Computed values

Task: estimate the r2SCAN result for the carbon–silicon complex (C_B–Si_B) in c-boron nitride (Cs geometry, charge q = 0).
Answer: interatomic distance d_C–N from the defect C, averaged over 3 adjacent N atoms 1.498 Å, interatomic distance d_Si–N from the defect Si, averaged over 3 adjacent N atoms 1.694 Å and total spin magnetic moment 0 μB